Relaxed structures from a DFT study of W on Rh's site at the antiphase boundary on (110) in RhAl (Pm-3m)

They can include metastable forms and reference structures, such as a clean host or a free molecule. Learned potentials proposed many of the starting structures, and made any amorphous part.

A guest at one site (Al66Rh65W), relaxed in r2SCAN:
132
Lattice="0 8.4251 0 -8.9361 0 0 -1.4894 0.828 23.3657" pbc="T T T"
Rh -8.934 1.673 0.918
Rh -5.955 1.673 0.917
Rh -2.976 1.673 0.918
Al -7.444 3.779 0.921
Al -4.466 3.78 0.92
Al -1.486 3.779 0.919
Rh -8.933 5.886 0.919
Rh -5.955 5.886 0.92
Rh -2.976 5.886 0.916
Al -7.444 7.992 0.922
Al -4.465 7.991 0.923
Al -1.486 7.991 0.922
Al -7.445 1.679 3.029
Al -4.466 1.677 3.028
Al -1.487 1.677 3.028
Rh -8.934 3.786 3.017
Rh -5.955 3.786 3.016
Rh -2.976 3.787 3.014
Al -7.445 5.891 3.031
Al -4.465 5.892 3.029
Al -1.488 5.892 3.029
Rh -8.933 7.998 3.02
Rh -5.956 7.999 3.019
Rh -2.976 7.996 3.017
Rh -8.936 1.685 5.112
Rh -5.955 1.686 5.112
Rh -2.977 1.678 5.109
Al -7.445 3.788 5.135
Al -4.459 3.787 5.129
Al -1.496 3.787 5.129
Rh -8.934 5.896 5.118
Rh -5.956 5.896 5.117
Rh -2.977 5.898 5.116
Al -7.445 8.004 5.144
Al -4.469 8.001 5.14
Al -1.485 8.001 5.14
Rh -8.946 3.77 7.192
Rh -5.946 3.771 7.191
Rh -2.978 3.777 7.197
Rh -8.94 8.017 7.21
Rh -5.951 8.016 7.209
Rh -2.977 7.997 7.204
Al -7.444 1.672 7.258
Al -4.457 1.677 7.263
Al -1.496 1.677 7.263
Al -7.445 5.906 7.259
Al -4.462 5.89 7.261
Al -1.492 5.889 7.26
Rh -2.976 1.605 9.304
Al -7.445 3.863 9.261
Rh -2.975 5.796 9.298
Rh -8.953 5.855 9.282
Rh -5.935 5.854 9.283
Rh -8.883 1.648 9.373
Rh -6.004 1.646 9.372
Al -4.468 3.736 9.388
Al -1.487 3.736 9.387
Al -7.445 7.936 9.404
Al -4.448 7.937 9.383
Al -1.508 7.937 9.383
W -7.446 2.401 11.477
Al -2.974 0.45 11.619
Al -2.974 4.619 11.609
Al -8.902 4.669 11.584
Al -5.982 4.667 11.585
Rh -4.516 2.561 11.691
Rh -1.433 2.562 11.691
Rh -7.443 6.784 11.702
Rh -4.445 6.75 11.699
Rh -1.508 6.751 11.7
Al -9.03 8.762 11.67
Al -5.856 8.764 11.67
Al -2.976 2.486 13.711
Al -8.931 6.692 13.731
Al -5.954 6.692 13.73
Al -2.975 6.688 13.738
Al -8.942 2.484 13.765
Al -5.942 2.485 13.764
Rh -7.442 4.56 13.772
Rh -4.462 4.583 13.786
Rh -1.486 4.582 13.787
Rh -7.442 8.832 13.796
Rh -4.447 8.802 13.815
Rh -1.5 8.803 13.815
Rh -7.442 2.477 15.893
Rh -4.459 2.48 15.888
Rh -1.488 2.48 15.889
Al -8.929 4.585 15.85
Al -5.955 4.585 15.85
Al -2.975 4.584 15.852
Rh -7.442 6.691 15.869
Rh -4.466 6.686 15.879
Rh -1.482 6.686 15.879
Al -8.931 8.797 15.861
Al -5.954 8.797 15.861
Al -2.974 8.797 15.875
Al -8.933 2.483 17.969
Al -5.952 2.483 17.969
Al -2.975 2.484 17.973
Rh -7.443 4.59 17.975
Rh -4.464 4.589 17.979
Rh -1.485 4.589 17.979
Al -8.931 6.694 17.965
Al -5.955 6.694 17.965
Al -2.975 6.693 17.966
Rh -7.443 8.798 17.98
Rh -4.465 8.798 17.982
Rh -1.485 8.798 17.982
Rh -7.443 2.488 20.078
Rh -4.465 2.487 20.079
Rh -1.486 2.487 20.079
Al -8.933 4.595 20.074
Al -5.954 4.594 20.074
Al -2.975 4.594 20.075
Rh -7.443 6.699 20.078
Rh -4.465 6.7 20.079
Rh -1.486 6.7 20.078
Al -8.932 8.806 20.077
Al -5.955 8.806 20.077
Al -2.975 8.806 20.077
Al -8.933 2.494 22.181
Al -5.955 2.495 22.181
Al -2.976 2.494 22.181
Rh -7.444 4.601 22.181
Rh -4.465 4.6 22.181
Rh -1.486 4.6 22.18
Al -8.933 6.707 22.181
Al -5.955 6.707 22.181
Al -2.975 6.707 22.181
Rh -7.444 8.813 22.182
Rh -4.465 8.814 22.182
Rh -1.486 8.813 22.182

A guest at one site (Al66Rh65W, net moment 1.8 μB), relaxed in r2SCAN:
132
Lattice="0 8.4251 0 -8.9361 0 0 -1.4894 0.828 23.3657" pbc="T T T"
Rh -8.933 1.665 0.919
Rh -5.955 1.665 0.92
Rh -2.976 1.665 0.919
Al -7.444 3.771 0.923
Al -4.465 3.771 0.924
Al -1.486 3.771 0.923
Rh -8.933 5.878 0.92
Rh -5.954 5.878 0.92
Rh -2.976 5.878 0.92
Al -7.444 7.984 0.923
Al -4.465 7.984 0.923
Al -1.486 7.984 0.923
Al -7.444 1.667 3.03
Al -4.466 1.666 3.03
Al -1.487 1.667 3.03
Rh -8.933 3.774 3.016
Rh -5.955 3.774 3.016
Rh -2.976 3.773 3.016
Al -7.444 5.879 3.031
Al -4.466 5.879 3.031
Al -1.486 5.879 3.031
Rh -8.934 7.986 3.016
Rh -5.955 7.986 3.016
Rh -2.976 7.987 3.016
Rh -8.934 1.668 5.108
Rh -5.955 1.668 5.108
Rh -2.977 1.668 5.11
Al -7.444 3.772 5.139
Al -4.466 3.773 5.138
Al -1.487 3.773 5.138
Rh -8.933 5.88 5.111
Rh -5.956 5.88 5.111
Rh -2.976 5.879 5.11
Al -7.444 7.984 5.138
Al -4.466 7.984 5.138
Al -1.486 7.984 5.138
Rh -8.934 3.764 7.193
Rh -5.954 3.764 7.193
Rh -2.976 3.766 7.194
Rh -8.934 7.977 7.191
Rh -5.955 7.977 7.191
Rh -2.976 7.975 7.193
Al -7.444 1.658 7.256
Al -4.46 1.657 7.26
Al -1.491 1.657 7.26
Al -7.444 5.869 7.269
Al -4.465 5.87 7.263
Al -1.485 5.87 7.264
Rh -8.934 1.593 9.281
Rh -5.952 1.593 9.281
Rh -2.975 1.585 9.297
Rh -8.939 5.806 9.301
Rh -5.946 5.805 9.301
Rh -2.974 5.798 9.297
Al -7.444 3.72 9.375
Al -4.466 3.71 9.377
Al -1.487 3.711 9.377
Al -7.444 7.916 9.378
Al -4.46 7.922 9.372
Al -1.492 7.922 9.372
Al -8.973 0.499 11.544
Al -5.915 0.499 11.546
Al -2.975 0.466 11.617
Al -8.927 4.681 11.599
Al -5.959 4.68 11.6
Al -2.976 4.695 11.605
Rh -7.445 2.603 11.68
Rh -4.45 2.605 11.675
Rh -1.504 2.606 11.675
Rh -7.444 6.82 11.717
Rh -4.472 6.804 11.685
Rh -1.481 6.804 11.685
Al -8.956 2.535 13.714
Al -5.932 2.534 13.714
Al -2.976 2.488 13.726
Al -2.976 6.734 13.725
W -7.445 8.791 13.724
Rh -7.443 4.616 13.794
Rh -4.453 4.606 13.798
Rh -1.498 4.606 13.799
Al -8.983 6.666 13.754
Al -5.905 6.667 13.755
Rh -4.462 8.825 13.797
Rh -1.488 8.826 13.795
Al -2.976 8.809 15.849
Rh -7.444 2.484 15.882
Rh -4.46 2.491 15.889
Rh -1.49 2.491 15.889
Al -8.927 4.593 15.864
Al -5.96 4.593 15.864
Al -2.975 4.592 15.864
Rh -7.443 6.69 15.903
Rh -4.452 6.694 15.899
Rh -1.498 6.694 15.899
Al -8.95 8.801 15.885
Al -5.937 8.802 15.884
Al -8.929 2.488 17.966
Al -5.958 2.488 17.966
Al -2.975 2.487 17.969
Rh -7.443 4.589 17.995
Rh -4.465 4.59 17.988
Rh -1.486 4.59 17.989
Al -8.931 6.696 17.971
Al -5.956 6.696 17.971
Al -2.975 6.698 17.978
Rh -7.443 8.804 17.995
Rh -4.462 8.805 17.988
Rh -1.488 8.805 17.989
Rh -7.443 2.487 20.085
Rh -4.465 2.487 20.084
Rh -1.486 2.487 20.084
Al -8.933 4.593 20.081
Al -5.955 4.593 20.081
Al -2.976 4.593 20.079
Rh -7.444 6.699 20.087
Rh -4.465 6.699 20.085
Rh -1.486 6.699 20.085
Al -8.933 8.807 20.08
Al -5.954 8.807 20.08
Al -2.976 8.807 20.082
Al -8.933 2.49 22.184
Al -5.955 2.49 22.184
Al -2.976 2.49 22.183
Rh -7.444 4.596 22.187
Rh -4.465 4.597 22.185
Rh -1.487 4.596 22.185
Al -8.933 6.703 22.185
Al -5.955 6.703 22.185
Al -2.976 6.703 22.185
Rh -7.444 8.809 22.185
Rh -4.465 8.809 22.185
Rh -1.486 8.809 22.185

A guest at one site (Al66Rh65W), relaxed in r2SCAN:
132
Lattice="0 8.4251 0 -8.9361 0 0 -1.4894 0.828 23.3657" pbc="T T T"
Rh -8.934 1.667 0.922
Rh -5.954 1.667 0.923
Rh -2.975 1.667 0.922
Al -7.444 3.772 0.926
Al -4.465 3.772 0.926
Al -1.486 3.772 0.925
Rh -8.934 5.88 0.923
Rh -5.954 5.88 0.927
Rh -2.975 5.88 0.923
Al -7.444 7.986 0.926
Al -4.465 7.986 0.926
Al -1.486 7.986 0.925
Al -7.444 1.666 3.033
Al -4.466 1.666 3.033
Al -1.487 1.666 3.033
Rh -8.934 3.773 3.019
Rh -5.955 3.772 3.02
Rh -2.976 3.773 3.019
Al -7.444 5.879 3.034
Al -4.466 5.878 3.034
Al -1.486 5.878 3.034
Rh -8.934 7.986 3.018
Rh -5.955 7.987 3.02
Rh -2.976 7.986 3.019
Rh -8.935 1.664 5.112
Rh -5.955 1.664 5.113
Rh -2.977 1.665 5.113
Al -7.444 3.769 5.142
Al -4.466 3.768 5.142
Al -1.487 3.768 5.142
Rh -8.934 5.877 5.113
Rh -5.955 5.877 5.113
Rh -2.977 5.876 5.113
Al -7.444 7.982 5.141
Al -4.466 7.981 5.142
Al -1.487 7.981 5.141
Rh -8.934 3.758 7.195
Rh -5.955 3.758 7.195
Rh -2.976 3.758 7.198
Rh -8.934 7.971 7.195
Rh -5.955 7.971 7.195
Rh -2.976 7.972 7.197
Al -7.444 1.652 7.264
Al -4.465 1.651 7.268
Al -1.488 1.651 7.268
Al -7.444 5.863 7.267
Al -4.464 5.864 7.265
Al -1.488 5.864 7.265
Rh -8.933 1.577 9.293
Rh -5.955 1.577 9.293
Rh -2.975 1.576 9.302
Rh -8.938 5.786 9.293
Rh -5.948 5.785 9.293
Rh -2.976 5.788 9.297
Al -7.444 3.702 9.382
Al -4.466 3.697 9.385
Al -1.487 3.698 9.385
Al -7.445 7.911 9.374
Al -4.467 7.912 9.383
Al -1.487 7.912 9.383
Al -8.928 0.46 11.601
Al -5.96 0.46 11.6
Al -2.976 0.46 11.607
Al -8.931 4.675 11.604
Al -5.956 4.675 11.604
Al -2.976 4.674 11.604
Rh -7.443 2.585 11.668
Rh -4.463 2.581 11.688
Rh -1.49 2.581 11.686
Rh -7.446 6.79 11.651
Rh -4.467 6.796 11.679
Rh -1.487 6.796 11.679
Al -8.94 2.512 13.707
Al -5.95 2.512 13.711
Al -2.976 2.509 13.735
Rh -7.444 4.65 13.75
Al -8.926 6.722 13.711
Al -5.963 6.722 13.71
Al -2.977 6.723 13.722
Rh -4.458 4.625 13.781
Rh -1.495 4.625 13.781
Rh -7.444 8.797 13.752
Rh -4.46 8.819 13.783
Rh -1.493 8.818 13.783
Al -8.934 4.614 15.85
W -7.443 2.493 15.86
Rh -4.437 2.495 15.878
Rh -1.513 2.495 15.876
Al -5.952 4.614 15.851
Al -2.975 4.594 15.853
Rh -7.443 6.71 15.876
Rh -4.465 6.707 15.88
Rh -1.485 6.707 15.88
Al -8.939 8.804 15.854
Al -5.947 8.803 15.855
Al -2.975 8.825 15.854
Al -8.932 2.494 17.97
Al -5.951 2.494 17.975
Al -2.974 2.494 17.953
Rh -7.443 4.633 18.022
Rh -4.457 4.606 17.989
Rh -1.491 4.606 17.989
Al -8.926 6.707 17.973
Al -5.959 6.706 17.973
Al -2.974 6.706 17.965
Rh -7.442 8.779 18.021
Rh -4.456 8.804 17.991
Rh -1.492 8.805 17.991
Rh -7.443 2.493 20.1
Rh -4.464 2.493 20.081
Rh -1.485 2.493 20.081
Al -8.93 4.602 20.079
Al -5.956 4.602 20.079
Al -2.974 4.6 20.075
Rh -7.443 6.707 20.115
Rh -4.462 6.705 20.089
Rh -1.487 6.705 20.09
Al -8.93 8.81 20.08
Al -5.956 8.81 20.08
Al -2.974 8.812 20.077
Al -8.933 2.494 22.185
Al -5.954 2.494 22.185
Al -2.975 2.494 22.182
Rh -7.443 4.6 22.195
Rh -4.463 4.599 22.188
Rh -1.486 4.599 22.188
Al -8.933 6.707 22.19
Al -5.953 6.707 22.19
Al -2.975 6.706 22.184
Rh -7.443 8.814 22.195
Rh -4.464 8.814 22.188
Rh -1.487 8.814 22.188

A guest at one site (Al66Rh65W), relaxed in r2SCAN:
132
Lattice="0 8.4251 0 -8.9361 0 0 -1.4894 0.828 23.3657" pbc="T T T"
Rh -8.932 1.667 0.92
Rh -5.955 1.667 0.94
Rh -2.976 1.667 0.92
Al -7.441 3.775 0.928
Al -4.467 3.775 0.928
Al -1.486 3.773 0.924
Rh -8.935 5.879 0.932
Rh -2.973 5.879 0.932
Al -7.441 7.983 0.928
Al -4.468 7.983 0.928
Al -1.486 7.985 0.924
Rh -5.954 5.879 0.959
Al -7.444 1.665 3.037
Al -4.466 1.665 3.036
Al -1.487 1.665 3.032
Rh -8.934 3.771 3.024
Rh -5.955 3.772 3.032
Rh -2.975 3.771 3.024
Al -7.445 5.878 3.042
Al -4.465 5.878 3.042
Al -1.487 5.878 3.036
Rh -8.934 7.987 3.024
Rh -5.955 7.986 3.032
Rh -2.975 7.986 3.024
Rh -8.935 1.664 5.118
Rh -5.956 1.664 5.12
Rh -2.976 1.663 5.118
Al -7.444 3.767 5.147
Al -4.466 3.767 5.147
Al -1.487 3.767 5.145
Rh -8.935 5.876 5.119
Rh -5.955 5.876 5.123
Rh -2.976 5.876 5.119
Al -7.444 7.981 5.147
Al -4.466 7.981 5.146
Al -1.487 7.981 5.145
Rh -8.934 3.757 7.201
Rh -5.955 3.757 7.203
Rh -2.977 3.758 7.201
Rh -8.934 7.97 7.201
Rh -5.955 7.97 7.203
Rh -2.976 7.97 7.201
Al -7.444 1.65 7.273
Al -4.466 1.65 7.271
Al -1.487 1.65 7.27
Al -7.443 5.863 7.272
Al -4.466 5.863 7.272
Al -1.486 5.863 7.272
Rh -8.935 1.576 9.302
Rh -5.952 1.575 9.303
Rh -2.975 1.576 9.301
Rh -8.932 5.788 9.302
Rh -5.954 5.788 9.303
Rh -2.975 5.788 9.302
Al -7.444 3.698 9.386
Al -4.466 3.698 9.387
Al -1.487 3.699 9.386
Al -7.445 7.912 9.385
Al -4.465 7.911 9.387
Al -1.487 7.91 9.387
Al -8.932 0.462 11.605
Al -5.954 0.461 11.605
Al -2.976 0.463 11.605
Al -8.932 4.673 11.605
Al -5.955 4.673 11.604
Al -2.976 4.674 11.606
Rh -7.444 2.581 11.684
Rh -4.465 2.584 11.689
Rh -1.488 2.584 11.687
Rh -7.445 6.796 11.681
Rh -4.464 6.796 11.687
Rh -1.488 6.796 11.687
Al -8.933 2.51 13.719
Al -5.955 2.509 13.72
Al -2.976 2.509 13.725
Al -8.932 6.722 13.716
Al -5.956 6.722 13.715
Al -2.976 6.722 13.721
Rh -7.443 4.612 13.778
Rh -4.464 4.614 13.788
Rh -1.487 4.614 13.788
Rh -7.443 8.83 13.779
Rh -4.463 8.829 13.788
Rh -1.487 8.829 13.787
Al -8.929 4.607 15.845
Al -5.957 4.607 15.845
Al -2.975 4.604 15.85
Rh -7.443 6.709 15.838
Al -8.929 8.814 15.845
Al -5.957 8.814 15.845
Al -2.975 8.817 15.849
Rh -7.442 2.497 15.857
Rh -4.465 2.497 15.878
Rh -1.484 2.496 15.878
Rh -4.462 6.709 15.867
Rh -1.488 6.709 15.867
Rh -7.443 4.637 17.928
Al -8.926 6.707 17.948
Al -5.961 6.707 17.948
Rh -7.443 8.775 17.93
Al -8.931 2.494 17.957
Al -5.957 2.494 17.96
Al -2.975 2.495 17.971
Rh -4.459 4.609 17.965
Rh -1.492 4.609 17.965
Al -2.976 6.707 17.959
Rh -4.458 8.803 17.965
Rh -1.492 8.803 17.965
W -7.443 2.493 20.076
Rh -4.429 2.493 20.077
Rh -1.521 2.493 20.075
Al -8.932 4.603 20.072
Al -5.955 4.603 20.073
Al -2.975 4.592 20.073
Rh -7.443 6.706 20.076
Rh -4.468 6.706 20.077
Rh -1.483 6.706 20.076
Al -8.932 8.809 20.072
Al -5.955 8.809 20.073
Al -2.975 8.82 20.073
Al -8.93 2.494 22.182
Al -5.955 2.494 22.185
Al -2.975 2.494 22.17
Rh -7.444 4.641 22.229
Rh -4.458 4.61 22.193
Rh -1.492 4.609 22.193
Al -8.928 6.707 22.192
Al -5.959 6.707 22.192
Al -2.975 6.707 22.182
Rh -7.444 8.773 22.229
Rh -4.458 8.804 22.193
Rh -1.492 8.804 22.193

A guest at one site (Al66Rh65W), relaxed in r2SCAN:
132
Lattice="0 8.4251 0 -8.9361 0 0 -1.4894 0.828 23.3657" pbc="T T T"
Rh -8.94 1.676 0.93
Rh -2.969 1.677 0.931
Al -7.438 3.773 0.934
Al -4.471 3.773 0.934
Al -1.486 3.773 0.924
Rh -8.939 5.87 0.93
Rh -2.969 5.87 0.93
Al -7.441 7.986 0.924
Al -4.466 7.986 0.927
Al -1.486 7.985 0.912
Rh -5.955 1.706 0.966
Rh -5.955 5.841 0.967
Al -7.441 1.668 3.039
Al -4.468 1.668 3.039
Al -1.487 1.666 3.035
Rh -8.935 3.773 3.031
Rh -2.974 3.773 3.03
Al -7.441 5.876 3.039
Al -4.469 5.875 3.039
Al -1.486 5.878 3.035
Rh -8.933 7.985 3.019
Rh -5.955 7.986 3.04
Rh -2.977 7.985 3.019
Rh -5.955 3.773 3.058
Rh -8.935 1.662 5.121
Rh -5.956 1.662 5.13
Rh -2.976 1.662 5.121
Al -1.487 3.768 5.147
Rh -8.935 5.877 5.121
Rh -5.955 5.877 5.13
Rh -2.976 5.877 5.121
Al -7.444 7.98 5.148
Al -4.466 7.98 5.147
Al -1.487 7.98 5.142
Al -7.444 3.768 5.152
Al -4.466 3.768 5.152
Rh -8.935 3.757 7.204
Rh -5.955 3.757 7.209
Rh -2.976 3.757 7.204
Rh -8.935 7.97 7.203
Rh -5.955 7.971 7.206
Rh -2.975 7.97 7.203
Al -7.443 1.65 7.275
Al -4.466 1.649 7.274
Al -1.487 1.65 7.272
Al -7.443 5.864 7.275
Al -4.466 5.864 7.274
Al -1.486 5.863 7.272
Rh -8.933 1.576 9.304
Rh -5.954 1.576 9.307
Rh -2.975 1.576 9.304
Rh -8.934 5.789 9.304
Rh -5.953 5.789 9.307
Rh -2.975 5.788 9.304
Al -7.444 3.699 9.388
Al -4.466 3.698 9.388
Al -1.487 3.698 9.388
Al -7.444 7.911 9.387
Al -4.466 7.911 9.388
Al -1.487 7.911 9.388
Al -8.932 0.461 11.606
Al -5.954 0.461 11.607
Al -2.975 0.462 11.606
Al -8.932 4.674 11.606
Al -5.954 4.673 11.607
Al -2.975 4.674 11.606
Rh -7.445 2.583 11.688
Rh -4.465 2.584 11.69
Rh -1.487 2.584 11.69
Rh -7.445 6.796 11.687
Rh -4.465 6.797 11.69
Rh -1.487 6.797 11.691
Al -8.932 2.509 13.72
Al -5.955 2.509 13.72
Al -2.976 2.509 13.722
Al -8.932 6.723 13.72
Al -5.955 6.723 13.72
Al -2.975 6.723 13.722
Rh -7.443 4.615 13.786
Rh -4.464 4.615 13.79
Rh -1.486 4.615 13.79
Rh -7.443 8.827 13.788
Rh -4.463 8.827 13.792
Rh -1.487 8.827 13.791
Al -8.933 4.604 15.843
Al -5.954 4.604 15.842
Al -2.975 4.604 15.848
Al -8.932 8.817 15.847
Al -5.954 8.817 15.847
Rh -7.443 2.495 15.865
Rh -4.463 2.495 15.873
Rh -1.486 2.495 15.874
Rh -7.443 6.71 15.865
Rh -4.463 6.71 15.874
Rh -1.486 6.71 15.874
Al -2.975 8.817 15.852
Rh -7.444 4.6 17.936
Al -8.93 2.497 17.956
Al -5.957 2.497 17.956
Al -2.976 2.494 17.96
Rh -4.463 4.6 17.964
Rh -1.489 4.599 17.964
Al -8.93 6.704 17.956
Al -5.957 6.704 17.956
Al -2.975 6.707 17.96
Rh -7.443 8.812 17.955
Rh -4.465 8.812 17.976
Rh -1.485 8.812 17.976
Rh -7.444 2.531 20.027
Rh -7.443 6.666 20.028
Rh -4.459 2.502 20.064
Rh -1.493 2.502 20.064
Al -8.927 4.6 20.06
Al -5.96 4.599 20.06
Al -2.976 4.6 20.07
Rh -4.459 6.696 20.064
Rh -1.493 6.696 20.064
Al -8.932 8.812 20.067
Al -5.957 8.812 20.071
Al -2.976 8.812 20.082
Al -8.932 2.497 22.18
Al -5.956 2.497 22.181
Al -2.976 2.487 22.18
Rh -7.444 4.6 22.18
Rh -4.468 4.6 22.18
Rh -1.483 4.6 22.18
Al -8.932 6.704 22.179
Al -5.956 6.704 22.18
Al -2.976 6.714 22.18
W -7.444 8.813 22.18
Rh -4.429 8.813 22.181
Rh -1.522 8.813 22.179
